rhombohedral In2Te3(0001) (space group R-3c), 10.0-Å-thick slab by HSE03 -> calculated band gap 0.5 eV; vs observed: bulk In2Te3 (sphalerite, high-temperature, F-43m): band gap 1.0 eV (298 K, approximate)
MgFeIr2 (space group Fm-3m) by hybrid DFT (HSE06) -> calculated band gap 0.0 eV
orthorhombic Ca2Pt2Ge (space group Fdd2) by optB88-vdW -> calculated band gap 0.0 eV
Pt6AgAu3Cu4 (space group P1) by hybrid DFT (HSE06) -> calculated band gap 0.0 eV
TaCuZn2, film with its surfaces parallel to the (110) planes, approximately 8 Å thick by hybrid DFT (HSE06) -> calculated band gap 0.0 eV
monoclinic SrCuInSe3(010) (space group P2_1/m), 4.0-Å-thick slab by HISS+SOC -> calculated band gap 2.9 eV
tetragonal Fe6CoNi (space group P4/mmm) by hybrid DFT (HSE06) -> calculated band gap 0.0 eV
orthorhombic Pt5Ni(010) (space group Cmmm), 5.8-Å-thick slab by PBEsol+SOC -> calculated band gap 0.0 eV
rhombohedral ordered Cd0.6Hg0.4S0.4Te0.6(11-20) (space group R3m), 6.6-Å-thick slab by HISS -> calculated band gap 2.1 eV
monoclinic SrScCuTe3(010) (space group P2_1/m), 8.4-Å-thick slab by HSEsol -> calculated band gap 2.0 eV
spinel CdAl2O4 (space group Fd-3m) by DD-r2SCANH -> calculated band gap 5.7 eV
monoclinic Na3ScF6(001), 12.2-Å-thick slab by DFT (PBEsol) -> calculated band gap 6.4 eV
rhombohedral ZrBrCl (space group R3m), freestanding sheet, 1L by HSE06+D3(BJ) -> calculated band gap 1.5 eV
rhombohedral Fe2CoNi4 (space group R3m) by DFT (PBEsol) -> calculated band gap 0.0 eV
ScNbFeSiGe (space group Cm) by HISS+SOC -> calculated band gap 0.0 eV
hexagonal MgCuP(11-20) (space group P6_3mc), 11.8-Å-thick slab by DFT (PBEsol) (remark: doubtful: the cells may differ in a second way, such as a distortion that only some of them made, so their differences needn't come from the stated change) -> calculated band gap 0.6 eV
rhombohedral NiAgAl3(11-20) (space group R3m), 8.5-Å-thick slab by BEEF-vdW -> calculated band gap 0.0 eV
SrMg2Ag2Sn2 (space group R-3m) by hybrid DFT (HSE06) -> calculated band gap 0.0 eV
tetragonal KInTe2(100) (space group I4/mcm), 8.6-Å-thick slab by HISS+SOC -> calculated band gap 2.5 eV
Ti2Te3 (space group C2/m), (010) surface, 3.7 Å film by hybrid DFT (HSE06) -> calculated band gap 1.2 eV
triclinic CsGaCl3 (space group P-1) by hybrid DFT (HSE06) -> calculated band gap 5.0 eV
Ti2Rh3, (001) film, about 8 Å thick, with Ni for the outermost Rh by HISS -> calculated band gap 0.0 eV
hexagonal Nb2FeGa3(10-10) (space group P6_3/mmc), 8.7-Å-thick slab by hybrid DFT (HSE06) -> calculated band gap 0.0 eV
tetragonal Ag3CuAl2(110) (space group P4mm), 6.4-Å-thick slab by hybrid DFT (HSE06) -> calculated band gap 0.0 eV
Y7LuC3N (space group R3m) by r2SCAN+SOC -> calculated band gap 0.0 eV
monoclinic AgAuSnS2Te (space group Cc) by B3PW91 -> calculated band gap 1.8 eV
hexagonal Ba2Al(10-10) (space group P-62m), 22.7-Å-thick slab by DFT (LDA) -> calculated band gap 0.0 eV
NpSe3 (space group P21/m), sheet, 2 layers by HSE06+D3(BJ) (remark: doubtful) -> calculated band gap 0.9 eV
Ti4FeRh (space group P4/mmm), (101) surface, 5.7 Å film by hybrid DFT (HSE06) -> calculated band gap 0.0 eV
rhombohedral ordered SnS0.2Te0.8(11-20) (space group R-3m), 8.8-Å-thick slab by hybrid DFT (HSE06) -> calculated band gap 1.0 eV
cubic HfAu2Zn (space group Fm-3m) by OFR2 -> calculated band gap 0.0 eV
Co3Cu, film with its surfaces parallel to the (11-20) planes, approximately 7 Å thick, {110} in cubic notation, with silver replacing the outermost copper by DFT (r2SCAN) -> calculated band gap 0.0 eV